Calculated properties

* F/Si(100)-(2×1) (1 ML, one F per dimer atom), surface Si atom (bonded to 3 Si, and to Ru of the adsorbate; 2.6 Å below the adsorbate-free surface's top heavy atom) beside reacted RuO4 (split into O2Ru (on Si) and 2 × O (on Si)), coverage 0.85 per nm²: r2SCAN+rVV10 (remark: other products may be lower) shortest Si–Si bond 2.35 Å, longest Si-Si bond distance 2.41 Å, surface–adsorbate Si–Ru bond length 2.41 Å